Calculations on YCuSe2 (P2/m) with r²SCAN+rVV10 yield a formation energy per atom of -1.42 eV/atom.
With r2SCAN meta-GGA, we obtain for triclinic K2H2TeO5 (P-1) a formation energy per atom of -1.41 eV/atom.
With r2SCAN meta-GGA, we obtain for orthorhombic GdRb5O4 (Pmmn) a formation energy per atom of -1.78 eV/atom.
Calculations on ThRh (Cmcm) with GGA-PBE yield a formation energy per atom of -0.94 eV/atom. Experimentally, it has a formation enthalpy of -232.6 kJ/mol (orthorhombic, 298 K).
With r²SCAN+rVV10, we obtain for rhombohedral HfNa2I6 (R-3) a formation energy per atom of -1.23 eV/atom.
With r²SCAN+rVV10, we obtain for EuTl2As2 (R-3m) a formation energy per atom of -0.54 eV/atom.
Calculations on orthorhombic W2ScB4 (Immm) with r2SCAN meta-GGA yield a formation energy per atom of -0.66 eV/atom.
Calculations on tetragonal Ca3BaSb2 (P4/nmm) with GGA-PBE yield a formation energy per atom of -0.92 eV/atom.
Calculations on monoclinic lithium potassium molybdate (Cc) with r2SCAN meta-GGA yield a formation energy per atom of -2.30 eV/atom.
With r2SCAN meta-GGA, we obtain for hexagonal ZnNiDy (P-62m) a formation energy per atom of -0.46 eV/atom.
Calculations on Os2Hf Laves phase with r2SCAN meta-GGA yield a formation energy per atom of -0.43 eV/atom.
Calculations on hexagonal IrScB4 (P-6m2) with r2SCAN meta-GGA yield a formation energy per atom of -0.16 eV/atom.
Calculations on trigonal TbSrNaCl6 (P3) with r2SCAN meta-GGA yield a formation energy per atom of -2.58 eV/atom.
With r2SCAN meta-GGA, we obtain for orthorhombic Tl3SeBr (Cmc21) a formation energy per atom of -0.60 eV/atom.
Calculations on BSe (R-3m) with r²SCAN+D4 yield a formation energy per atom of -0.23 eV/atom.
Calculations on CaCoN (P42/mmc) with r²SCAN+rVV10 yield a formation energy per atom of -0.73 eV/atom.
With r²SCAN+rVV10, we obtain for monoclinic LaCI (C2/m) a formation energy per atom of -1.10 eV/atom.
With r2SCAN meta-GGA, we obtain for cubic Sn2SrRaO6 (Fm-3m) a formation energy per atom of -2.39 eV/atom.
With r²SCAN+U, we obtain for cubic FeMnBa2O6 (Fm-3m) a formation energy per atom of -2.29 eV/atom.
With r2SCAN meta-GGA, we obtain for tetragonal ZnPtBa (P4/nmm) a formation energy per atom of -0.69 eV/atom.
Calculations on tetragonal Ir2BaGe2 (I4/mmm) with r2SCAN meta-GGA yield a formation energy per atom of -0.70 eV/atom.
With r2SCAN meta-GGA, we obtain for VMoOsRh (P2/m) a formation energy per atom of -0.18 eV/atom.
Calculations on InGa3Se4 (P3m1) with r²SCAN+rVV10 yield a formation energy per atom of -0.65 eV/atom.
Calculations on cubic InNi4Tm (F-43m) with r2SCAN meta-GGA yield a formation energy per atom of -0.41 eV/atom.
With r2SCAN meta-GGA, we obtain for orthorhombic TaCeC2 (Pnma) a formation energy per atom of -0.55 eV/atom.
With r2SCAN meta-GGA, we obtain for hexagonal Ba2Li2P (P63/mmc) a formation energy per atom of -0.52 eV/atom.
With GGA-PBE, we obtain for monoclinic Tl3KO2F4 (P21/m) a formation energy per atom of -1.58 eV/atom.
With r2SCAN meta-GGA, we obtain for orthorhombic Al6Fe (Cmcm) a formation energy per atom of -0.13 eV/atom.
With r2SCAN meta-GGA, we obtain for WGa4 (Im-3m) a formation energy per atom of -0.09 eV/atom.
Calculations on CsSbO3 (R-3) with vdW-DF3-opt2 yield a formation energy per atom of -1.67 eV/atom.
Calculations on tetragonal Pt2NiTi (I4/mmm) with GGA-PBE yield a formation energy per atom of -0.77 eV/atom.
With vdW-DF-cx, we obtain for trigonal NaGe2AsCl14 (P-31c) a formation energy per atom of -1.00 eV/atom.